According to PBEsol + Kubo-Greenwood, amorphous Co50Mo50 (melt-quenched, begun with parallel moments, atoms at rest) (remark: this method missed its lab check on glasses; a learned potential made the glass) has a residual resistivity for spin along the initial magnetization, that channel alone of 220 micro-ohm cm and a ρ_0 of the antiparallel-spin channel alone, relative to the starting moments of 220 micro-ohm cm. At the LDA + Kubo-Greenwood on PBEsol geometries level, amorphous Co50Ta50 (melt-quenched, begun with parallel moments, atoms at rest) (remark: the same calculation in PBEsol missed its lab check on glasses; a learned potential made the glass) shows a residual resistivity for spin along the initial magnetization, that channel alone of 280 micro-ohm cm and a ρ_0 of the antiparallel-spin channel alone, relative to the starting moments of 280 micro-ohm cm. At the LDA + Kubo-Greenwood on PBEsol geometries level, randomly placed interstitial O atoms in VSi2 (No. 180) (c = 5.8/100 per lattice site, FM starting guess, static ions, averaged over current directions) (remark: not checked against measurements; the host has few or slow carriers, so it may be off severalfold; the interstitials may not be on their most stable site; another site could change it twofold or more; not fully relaxed) shows a spin-resolved residual resistivity for spin aligned with the starting magnetization of 390 micro-ohm cm and a residual resistivity ρ_↓ of the spin channel antiparallel to the initial magnetic moments of 390 micro-ohm cm.